Computed values

CoMnSi (space group P-62m, #189); r2SCAN; average Bader charge of Mn: 0.67 e; average Bader charge of Co: -0.40 e; average Bader charge of Si: -0.27 e
C12H13ClO (space group Cc, #9); r2SCAN+rVV10; calculated smallest direct gap: 3.06 eV
BiSc2SbO8 (space group Cmmm); r2SCAN; stiffness matrix element C44: 76.3 GPa; stiffness matrix element C55: 111 GPa; stiffness matrix element C66: 35.3 GPa
C2H4LiN5O6 (space group C2/c, #15); r2SCAN+rVV10; average Bader charge of Li: 0.92 e; average Bader charge of C: 1.44 e; average Bader charge of O: -0.73 e; average Bader charge of N: -0.38 e; average Bader charge of H: 0.62 e
IrNbSi (space group P21/m, #11); r2SCAN; average interband ε₂ between 800 and 2500 nm: 28
Cr2NiO24P6Ti3 (space group P1, #1); r2SCAN+U; pressure derivative of the band gap: -49.2 meV/GPa; calculated ∂Eg/∂(ln V): 6.19 eV; calculated volume deformation potential of the minimum direct band gap: 6.16 eV; slope of ln(magnetic moment) vs. ln(volume): 0.04; hydrostatic bulk modulus: 126 GPa
C15H6CuN7S (space group Pmn21, #31); r2SCAN+rVV10; 3d orbital population per Cu atom (occupied states): 9.6; copper 3d band centre (filled states only, valence band top at zero): -1.19 eV; 2p orbital population per C atom (occupied states): 2.4; carbon 2p band centre (filled states only, valence band top at zero): -6.34 eV; 2p orbital population per N atom (occupied states): 3.4; nitrogen 2p band centre (filled states only, valence band top at zero): -5.01 eV
C22H12Cl2N2O (space group P-1); r2SCAN+rVV10 shifted to the HSE06 gap; long-wavelength refractive index: 1.91; optical dielectric constant: 3.63; real refractive index (589 nm): 2.01; Δn(λ → ∞): 0.388; Δn(589 nm): 0.477; νd: 8.5
CaNb2S4 (space group Pbcm); r2SCAN; r2SCAN band gap before spin-orbit correction: 0.76 eV
Na2Ni(NH3)2(NH2)4 (space group I4/m); r2SCAN+rVV10 shifted to the HSE06 gap; no(589 nm): 1.67; c-axis refractive index at 589 nm: 1.65
Cr3RbTe5 (space group C2/m, #12); r2SCAN+rVV10; E_hull: 0.0 meV atom⁻¹; cohesive energy of the solid: 3.36 eV/atom; crystal density: 5.78 g/cc; formation energy with SOC: -0.621 eV/atom
Nb12AlSn3 (space group Pmmm); r2SCAN; 4d orbital population per Nb atom (occupied states): 4.3; EF-referenced center of mass of the occupied Nb 4d partial DOS: -1.79 eV; 3p orbital population per Al atom (occupied states): 2.2; EF-referenced center of mass of the occupied Al 3p partial DOS: -2.41 eV; 5s orbital population per Sn atom (occupied states): 1.2; EF-referenced center of mass of the occupied Sn 5s partial DOS: -8.34 eV
ScHfAu (space group P4mm); r2SCAN; average volume of scandium atoms by Bader partitioning: 12.0 Å3; average volume of hafnium atoms by Bader partitioning: 22.1 Å3; average volume of gold atoms by Bader partitioning: 27.3 Å3
B2Cs2NpO7 (space group C2/c, #15); r2SCAN shifted to the HSE06 gap; E_onset (direct absorption, α = 1/μm): 4.61 eV; calculated absorption threshold measured from the band-gap energy: 0.84 eV; E_onset (direct absorption, α = 10/μm): 4.71 eV; direct optical absorption coefficient α at λ = 589 nm: 0.00 per μm; theoretical maximum power conversion efficiency of a 0.5 μm thick solar cell from direct absorption: 0.0 %
Cu2Au3Zn (space group Cmmm); r2SCAN; copper 3d density of states at the Fermi energy per eV per copper atom: 0.11; gold 5d density of states at the Fermi energy per eV per gold atom: 0.077; zinc 3d density of states at the Fermi energy per eV per zinc atom: 0.007
Na4CoTeO6 (space group P2/c); r2SCAN+U; average Bader charge of Na: 0.87 e; average Bader charge of Co: 1.36 e; average Bader charge of Te: 3.32 e; average Bader charge of O: -1.36 e
Br5Li3Rb2 (space group C2/m, #12); r2SCAN+rVV10; average volume of rubidium atoms by Bader partitioning: 27.9 Å3; average volume of lithium atoms by Bader partitioning: 3.9 Å3; average volume of bromine atoms by Bader partitioning: 42.7 Å3
CrLaO6Pd (space group P-31c, #163); r2SCAN shifted to the HSE06 gap; calculated absorption threshold measured from the band-gap energy: 0.23 eV; E_onset (direct absorption, α = 10/μm): 2.26 eV; direct optical absorption coefficient α at λ = 589 nm: 3.6 per μm; theoretical maximum power conversion efficiency of a 0.5 μm thick solar cell from direct absorption: 19.1 %
AlPdZr (space group Pnma, #62); r2SCAN; average volume of zirconium atoms by Bader partitioning: 15.8 Å3; average volume of palladium atoms by Bader partitioning: 25.6 Å3; average volume of aluminum atoms by Bader partitioning: 11.4 Å3
AlAu4CuZn2 (space group R-3m, #166); r2SCAN; Fermi-level DOS including spin-orbit effects: 0.25 per eV per atom
K4CaNp3O12 (space group Im-3m); r2SCAN; volume per atom: 15.5 Å3/atom
CsF6MoRb2 (space group P21/c, #14); r2SCAN+U; mn* at 2° to the bc-plane normal: 0.50 m0; electron effective mass along a direction 2° from [001]: 0.51 m0; electron effective mass along b: 0.55 m0
cesium nonachlorodibismuthate (Cs3Bi2Cl9) (space group P-3m1, #164); r2SCAN+rVV10; EFG tensor eigenvalue Vzz for Bi: -4.12 ×10²¹ V/m²; EFG asymmetry (Bi): 0.00; absolute value of the nuclear quadrupole coupling constant of bismuth: 42.1 MHz; highest NQR transition frequency for Bi: 7.01 MHz
C6H6CdN8O4 (space group C2/c); r2SCAN+rVV10; formation energy from the elements: -0.27 eV/atom